formula, symmetry, case, theory, calculated smallest direct gap [eV]
Mg5ZnO6, Amm2, -, HSE06, 4.683
Cd2SSe, P3m1, +1.5% biaxial strain in the (11-20) plane, HSE06@PBE, 1.435